{"formula": "CoPd₄Ni₄", "sg": "No. 139", "xc": "LDA (VWN)", "net magnetization [Bohr magnetons per atom]": 0.66}
{"formula": "Hf3Ti2W3C4", "sg": "P3m1", "case": "neutral W vacancy (site 3 of 3), 48-atom cell", "xc": "r²SCAN", "density of states within about 0.4 eV of the Fermi energy [states/eV per atom]": 0.678}
{"formula": "Sc₅Ga₂Sn", "sg": "No. 69", "xc": "HSE06", "density of states within about 0.4 eV of the Fermi energy [states/eV per atom]": 0.634}
{"formula": "BaSn₂Ge₂", "sg": "No. 139", "xc": "HSE03", "density of states within about 0.4 eV of the Fermi energy [states/eV per atom]": 0.340}
{"formula": "Zr₃Ni₄Ge₄", "sg": "No. 71", "xc": "MACE-MPA-0 (machine-learned potential)", "mean atomic volume [Å³/atom]": 15.3}
{"formula": "lautite (CuAsS)", "case": "Pb substituting for As, 1 in every 16 substituted", "xc": "r²SCAN", "density of states within about 0.4 eV of the Fermi energy [states/eV per atom]": 0.153}
{"formula": "ordered In₀.₈₇₅Al₀.₁₂₅As", "sg": "No. 25", "case": "neutral antisite As on the In sublattice (site 3 of 5), 32-atom simulation cell, with respect to the elemental phases", "xc": "HSE06", "remark": "doubtful: it includes the strain energy of another functional's geometry", "E_f [eV]": 2.10}
{"formula": "FePb₂C₆N₆", "sg": "No. 147", "case": "free-standing 2D crystal, number of layers: 1", "xc": "HSE06", "calculated bandgap [eV]": 4.72}